Calculated properties

Task: estimate the PBEsol+U result for rhombohedral LaNiO₃.
Answer: density of states within about 0.2 eV of the Fermi level 0.292 states/eV per atom

Q: What does GAM give for Nb (space group Fddd) (at 9 GPa)?
A: The density of states within about 0.2 eV of the Fermi level is 1.144 states/eV per atom and the mean Fermi velocity is 5.120 10⁵ m/s.

Task: estimate the HSE12s+SOC result for Y4AgCd (space group P4/mmm) (on the lattice of Y4AgIn).
Answer: density of states within about 0.2 eV of the Fermi level 1.286 states/eV per atom

Task: estimate the HSE result for Hf₂Nb₂CN₃ (space group Cmmm).
Answer: density of states within about 0.2 eV of the Fermi level 0.283 states/eV per atom

Task: estimate the PBEsol+SOC result for the Mg-Ru-Pt-Cu compound Mg₂RuPtCu₄ (space group I4/mmm).
Answer: density of states within about 0.2 eV of the Fermi level 0.583 states/eV per atom, largest spin moment on one atom 0.218 μB and largest orbital moment on one atom, in size 0.010 μB

Q: What does LDA give for Li3Ga (space group Fm-3m) (-1.2% biaxial strain in the (110) plane)?
A: The density of states within about 0.2 eV of the Fermi level is 0.376 states/eV per atom, the mean Fermi velocity is 8.327 10⁵ m/s, the energy relative to the unstrained cell is 1.123 meV/atom and the mean in-plane stress, positive in tension is -1.067 GPa.

Q: What does HSE give for the Zr-Ni-In compound ZrNi₂In₃ (space group P6/mmm)?
A: The density of states within about 0.2 eV of the Fermi level is 0.342 states/eV per atom.

Task: estimate the r²SCAN-L result for rock-salt scandium monoselenide (space group Fm3̄m) (biaxial ε∥ = -0.75%, (110) plane).
Answer: density of states within about 0.2 eV of the Fermi level 0.636 states/eV per atom, mean Fermi velocity 6.244 10⁵ m/s, energy relative to the unstrained cell 1.298 meV/atom and mean in-plane stress, positive in tension -1.221 GPa

Q: What does optB88-vdW give for AgCu2 (space group P63/mmc)?
A: The density of states within about 0.2 eV of the Fermi level is 0.289 states/eV per atom.

Task: estimate the r²SCAN+rVV10 result for the Ba-Rh-Pd compound Ba₂RhPd (space group R3m) (uniaxially strained by +2.25% along [11̄00], zero transverse strain).
Answer: density of states within about 0.2 eV of the Fermi level 0.583 states/eV per atom, mean Fermi velocity 2.890 10⁵ m/s, energy relative to the unstrained cell 4.036 meV/atom and uniaxial stress, positive in tension 1.507 GPa

Q: What does v2-sregTM give for TiSTe (space group P6̄m2)?
A: The density of states within about 0.2 eV of the Fermi level is 0.764 states/eV per atom, the spin polarisation near the Fermi level is 18.96 % and the largest spin moment on one atom is 0.111 μB.

Task: estimate the GGA-PBEsol result for the Cu-Au compound CuAu (space group Pmma).
Answer: density of states within about 0.2 eV of the Fermi level 0.272 states/eV per atom and mean Fermi velocity 10.52 10⁵ m/s

Q: What does PBEsol+D3(BJ) give for Ba₂MgCd₃Ge₄ (barium magnesium cadmium germanide) (space group C222) (biaxial ε∥ = +0.5%, (001) plane) (remark: doubtful)?
A: The density of states within about 0.2 eV of the Fermi level is 0.371 states/eV per atom.

Q: What does LDA give for the La-Mg-Zn compound LaMg₂Zn₂ (space group I4/mmm) (using the SrMg₂Zn₂ cell parameters)?
A: The density of states within about 0.2 eV of the Fermi level is 0.909 states/eV per atom.

Q: What does GGA-PBEsol give for Nb3W5 (space group Cmmm)?
A: The density of states within about 0.2 eV of the Fermi level is 0.456 states/eV per atom.

Q: What does HSE give for Sr2CrWO6 (space group I4/m)?
A: The density of states within about 0.2 eV of the Fermi level is 0.100 states/eV per atom, the spin polarisation near the Fermi level is -100 % and the largest spin moment on one atom is 2.477 μB.

Task: estimate the HSE result for LaCoNiP₂ (lanthanum cobalt nickel phosphide) (space group I4̄m2) (biaxial ε∥ = +2%, (001) plane).
Answer: density of states within about 0.2 eV of the Fermi level 0.335 states/eV per atom, spin polarisation near the Fermi level -5.54 %, largest spin moment on one atom 1.800 μB, energy relative to the unstrained cell 6.886 meV/atom and mean in-plane stress, positive in tension 3.312 GPa

Task: estimate the rSCAN result for BaZn₂As₂ (barium zinc arsenide) (space group P4/mmm) (remark: doubtful).
Answer: density of states within about 0.2 eV of the Fermi level 0.251 states/eV per atom

Q: What does r²SCAN give for NiGeN2 (space group P63/mmc)?
A: The density of states within about 0.2 eV of the Fermi level is 0.292 states/eV per atom.

Task: estimate the MS-PBEl result for the V-Ta compound V₄Ta (space group R3̄m).
Answer: density of states within about 0.2 eV of the Fermi level 1.656 states/eV per atom

Task: estimate the GGA-PBEsol result for Zr2AlC MAX phase (space group P63/mmc).
Answer: density of states within about 0.2 eV of the Fermi level 0.333 states/eV per atom

Q: What does GGA-PBEsol give for CaLaIn4 (space group Imm2) (-1% uniaxial strain along [100])?
A: The density of states within about 0.2 eV of the Fermi level is 0.555 states/eV per atom, the energy relative to the unstrained cell is 0.532 meV/atom and the uniaxial stress, positive in tension is -0.692 GPa.

Task: estimate the LDA result for the Sr-Ag-Ga compound Sr₂AgGa₃ (space group P6̄m2).
Answer: density of states within about 0.2 eV of the Fermi level 0.627 states/eV per atom

Q: What does HSE give for the Mg-Pt-Ga compound MgPt₂Ga (space group P4/mmm)?
A: The density of states within about 0.2 eV of the Fermi level is 0.185 states/eV per atom and the mean Fermi velocity is 12.32 10⁵ m/s.